Within HSE06+D3, TiSnPtS4Se2 (No. 8) is found to have an energy of mixing from Sn2PtS4Se2 and Ti2PtS4Se2 in the Cm structure of 15.00 meV/atom.